Simulation summary

crystal  space group  functional  distance to the next valence band [eV]
SmCuS2  P21/c, No. 14  r2SCAN  0.00
C13H18BrClO3  P21, No. 4  r2SCAN+rVV10  0.00
Ba6BiAs2P  P21/c, No. 14  r2SCAN+rVV10  0.00
AuInTe2  I-42m, No. 121  r2SCAN+rVV10  0.00